Simulation summary

We ran r2SCAN+rVV10//rev-vdW-DF2 on HI adsorbed on Si-terminated PtSi(011) (axes b < a < c) precovered with 6.3 I per nm² (surface cell area 1.58 nm²) (remark: the same calculation in rev-vdW-DF2 missed its lab check on clean surfaces; the surface itself rearranges) and found that its adsorption energy E_ads (negative = bound) is -0.28 eV.
We ran ωB97M-V/SMD//B3LYP-D4 on the first transition state in the aqueous cleavage of the Si-N bond of Si(OSiH3)3-NHSiH3 (a cluster model of silicon oxynitride) by OH⁻ with N(CH3)4⁺ (3 further explicit waters, etchant at 1 mol/L, its parts already together, associative path; at this point: Si-O forms) and found that its Si-N Wiberg bond order (bond to the leaving group) is 0.79, its intrinsic atomic orbital (IAO) charge on the Si center is 1.84 e, its IAO atomic charge on the departing N atom is -1.17 e and its Wiberg bond order of the Si–O bond being formed is 0.15.
When the reaction Al(CH3)2* → AlCH3* + CH3* (decomposition of an adsorbed fragment; the group's CH3 moves to a surface In atom that is bonded to its site, and its Al atom bonds to a surface P atom that is two bonds from its site) at two bonded surface atoms (In-CH3 and P-Al(CH3)2) on otherwise unpassivated InP(110) surface (1.47 nm² surface cell) is calculated with r2SCAN+rVV10 (remark: the surface rearranged as it relaxed), the R(C-In) in the transition-state geometry, new bond is 2.24 Å, the R(Al-P) in the transition-state geometry, new bond is 2.40 Å, the TS bond length of the Al–C bond that is cleaved is 2.69 Å and the lower bound on the size of the imaginary frequency along the reaction coordinate at the TS is 92 cm⁻¹.
When aluminum at the coincidence-lattice interface of copper (111) with the (0001) face of β-phase Si3N4 (one impurity atom per 0.50 nm², near-coincidence match of 9:1 surface cells, in-plane rotation 0°, misfit accommodated by straining Si3N4 -0.3% and -0.3%) is calculated with DFT (r2SCAN) (remark: not checked against measurements; an idealized interface, with no sites tried inside the Si3N4; the fracture surfaces are metastable; may not be fully relaxed; the conductor would break within itself first; holds only for this coverage, as the guest rebuilds the face; includes a transfer of charge that parted faces wouldn't have), the ΔE_seg (free surface) for a solute moving from a bulk Cu substitutional site onto the Si3N4 fracture surface, negative if bound is -1.51 eV.
When the transition state for Cl diffusion into Rh(110) (1.6 Cl nm⁻², linking the most stable surface site with the most stable site at a depth of 2.15–4.3 Å) is calculated with rev-vdW-DF2, the Cl height above the topmost atoms of the clean surface is -3.51 Å, the closest chlorine–rhodium contact distance is 2.10 Å and the q_Bader(Cl) is -0.34 e.
We ran RPBE on diffusion of the pair of substitutional As and a vacancy on Si sites along the (101) twin boundary in C54 TiSi2 (with a the shortest axis and c the longest) (remark: not checked against measurements) and found that its energy barrier to migration along [010] is 1.76 eV, its energy barrier to migration along [-101] is 1.71 eV, its minimum migration barrier over directions, relative to the bulk value is 1.02 eV and its migration barrier in the easiest direction minus the bulk's, plus the segregation energy is -0.11 eV.
When dissociation of adsorbed Ru(acac)2(CO)2 into Ru(acac)(CO)2* and acac* on ruthenium(0001) bearing an O precoverage of 7.5 nm⁻² (1.59 nm² cell, acac: acetylacetonate) is calculated with rev-vdW-DF2 (remark: this method missed its lab check on clean surfaces' barriers; only an estimate, as no saddle converged), the barrier height from the adsorbed reactant to the transition state is 0.88 eV.
We ran DFT (r2SCAN) on an O atom (bonded to 4 Zn; 3.96 Å from the defect) at an O vacancy (charge +2; the missing O was bonded to 3 Zn; nearest metals Zn at 2.1 Å, Zn at 2.2 Å, Zn at 2.8 Å, Zn at 2.8 Å and Zn at 3.2 Å) in amorphous In-Zn mixed oxide with a molar In-to-Zn ratio of 1:2 (remark: not checked against measurements; a learned potential made the glass; without the cell's charged background, about 0.2 eV higher per unit of positive charge; with the core hole its sign may differ) and found that its O 1s binding energy shift without final-state effects, relative to the O average in the defect-free film is -0.14 eV and its O 1s binding energy shift in the initial-state approximation, relative to the same atom without the defect is -0.19 eV.
We ran hybrid DFT (HSE06) on a Cu-on-Sn substitution in rutile SnO2 (space group P42/mnm, #136) (charge 0, spin 3/2, about C2v symmetry, nucleus: Sn with 6 O at 2.02 to 2.22 Å, 3.92 Å from the atom with the most spin, mean of 2 alike) (remark: the ground state is unsure; the isotropic part lacks core polarization) and found that its principal ¹¹⁹Sn hyperfine coupling constant of smallest magnitude is 39.1 MHz, its A(¹¹⁹Sn) principal value (middle in magnitude) is 40.8 MHz and its principal ¹¹⁹Sn hyperfine coupling constant of largest magnitude is 44.7 MHz.
When Al on Hf's site next to interstitial H in HfZrO4 (space group Pc) (polar orthorhombic phase, Hf and Zr in alternate (001) planes, charge -1, spin 1/2, about C1 symmetry, nucleus: Zr with 7 O at 2.07 to 2.25 Å, 3.54 Å from the atom with the most spin) is calculated with r2SCAN on HSE06 geometries (remark: this charge is never the stable one), the site spin magnetisation (Voronoi-cell integration) is 0.032 electrons.
We ran r2SCAN on HSE06 geometries on Ca on Hf's site next to N on O's site in monoclinic HfO2 (space group P21/c) (charge +1, spin 1, on the O site with 3 Hf at a mean 2.08 Å, about C1 symmetry, nucleus: N with 1 O at 1.26 Å, 2 Hf at 2.30 to 2.93 Å and 1 Ca at 2.37 Å, part of the defect and with the most spin) and found that its ¹⁴N NQCC is 2.35 MHz and its site spin magnetisation (Voronoi-cell integration) is 1.300 electrons.
We ran r2SCAN+rVV10 on a neutral Bi atom on Si's site in adsorbate-free Sb-terminated Si(001) surface with 2×1 periodicity (2.36 nm² surface cell) (remark: includes a rearrangement of the surface) and found that its average bismuth–host bond length (bismuth in the second atomic layer) is 2.82 Å, its mean nearest-neighbour Bi–host distance in the third atomic layer, below a dimer row is 2.62 Å and its mean nearest-neighbour Bi–host distance in the fourth atomic layer, below a dimer row is 2.61 Å.